Computed values

Q: What does MACE-MPA-0 (machine-learned potential) give for Ba2CdOsO6 in Fm-3m?
A: The cell volume per atom is 15.2 Å³/atom.